Q: What does RPA@r2SCAN give for CNbZr (P3m1)?
A: The ΔEf is -0.59 eV per atom.

Q: What does DFT-r2SCAN give for SrMgF4 (I41/a) (remark: doubtful)?
A: The directionally averaged hole effective mass (harmonic mean) is 8.053 m₀.